* Ge(110) with a monolayer of H (one on each outermost Ge atom), etch step (*Ge)(*GeH)2GeH + Br(g) → (*Ge)(*GeH)2Ge• + HBr(g) (Br• taking H), 1.36 nm² cell: r2SCAN+rVV10 (remark: this method missed its lab check on barriers; a barrierless path may exist; a higher saddle may lie on the way; a lower path may exist; other bonds change too; semilocal DFT tends to lower or remove radicals' barriers; the etchant has already bound at the start; the saddle covers only a later part of the step; the saddle may be that of another motion; without the halogen atom's spin-orbit coupling) saddle-point energy relative to the separated-reactant asymptote -0.69 eV
* β-phase Si3N4 (0001) surface functionalized with NH2 at 6.0 groups/nm² and NH at 6.0 groups/nm², etch step (*N)2(*NH)SiH + HCl(g) → (*N)2(*NH)SiCl + H2(g) (HCl replacing H), 1.50 nm² cell: RPBE//r2SCAN+rVV10 (remark: r2SCAN+rVV10 missed its lab check on barriers; a higher saddle may lie on the way) saddle-point energy relative to the separated-reactant asymptote 1.29 eV, reverse activation energy relative to the adsorbed products 1.93 eV
* monoclinic HfO2(-111) ALD starting surface with 2.3 terminal hydroxyls and 2.3 bridging hydroxyls (OH) per nm², reaction Co(CO)3(NO) → Co(CO)2(NO)* + CO (neutral ligand's displacement), 1.31 nm² cell: RPBE//r2SCAN+rVV10 (remark: not checked against measurements; a higher saddle may lie on the way) ΔETS with reactants at infinite separation as reference 1.80 eV, reverse activation energy from the adsorbed products 0.14 eV
* hydrogenated amorphous silicon carbon nitride (SiCN:H) with 21 at.% H (model composition Si46N32C26H28), reaction Si-N + H2 → Si-H + H-N of one molecule with one Si-N bond, at one 1.84 Å bond picked for a low product, with the attacked Si bonded to 1 N and 3 C, and the leaving N to 3 Si at angles of 84° and 132° to the bond: r2SCAN on r2SCAN+rVV10 geometries (remark: barely checked against measurements; the glass is a bond-switching model; this glass's gap and easiest reactions may be those of defects; probably about 0.2 eV too low, to judge by coupled cluster on molecules) relative TS energy ΔETS (w.r.t. the gas-phase reactant and guest-free glass) 1.36 eV, barrier to reaction from the molecule's energetically most favourable state beside the bond 1.33 eV
* α-cristobalite SiO2(101) with 4.9 × 10¹⁴ NH2 cm⁻², etch step (*O)SiF3 + HCl(g) → *OH + SiClF3(g) (HCl breaking the last Si-O back bond; once the site has reacted with 2 HF), 1.63 nm² cell: HSE06-D3(BJ)//r2SCAN+rVV10 (remark: r2SCAN+rVV10 missed its lab check on barriers; a higher saddle may lie on the way; the surface is metastable, as it has a lower form) saddle-point energy relative to the separated-reactant asymptote 0.96 eV, reverse activation energy relative to the adsorbed products 0.69 eV
* glassy Na2Si2O5, reaction Na-O + NH3 → Na-NH2 + H-O of one molecule with one Na-O bond, at one 2.2 Å bond picked for a low transition state and for a low product, with the attacked Na bonded to 3 O, and the leaving O to 1 Si and 2 Na at angles of 87° and 145° to the bond: PBE0-D3(BJ) on r2SCAN+rVV10 geometries (remark: barely checked against measurements; a learned potential made the glass; other bonds change too; probably about 0.2 eV too low, to judge by coupled cluster on molecules; the search is unsure in glasses with a metal; includes a lasting rearrangement of the glass) relative TS energy ΔETS (w.r.t. the gas-phase reactant and guest-free glass) 0.39 eV
* glassy TeO2, reaction Te-O + H2O → Te-OH + H-O of one molecule with one Te-O bond, lowest found in a search over such bonds: rev-vdW-DF2 on r2SCAN+rVV10 geometries (remark: barely checked against measurements; a learned potential made the glass; probably about 0.2 eV too low, to judge by coupled cluster on molecules; the molecule may have easier ways to react; a higher saddle may lie on the way) relative TS energy ΔETS (w.r.t. the gas-phase reactant and guest-free glass) 0.03 eV